Calculated properties

beta-Si3N4 (space group P63/m), S on N's site, 2c (on the threefold axis) N site, charge -1, no free-carrier scattering, 1e20 defects/cm³, averaged over directions / PBEsol (partly with r2SCAN force constants) + T-matrix and Boltzmann transport (remark: the same calculation in r2SCAN missed its lab check on dopants that give free carriers; the defect's scattering is probably a little low; this method makes the pure crystal's conductivity far too high) / 1/κ_defective − 1/κ_pristine at 300 K: 5.9 m K/kW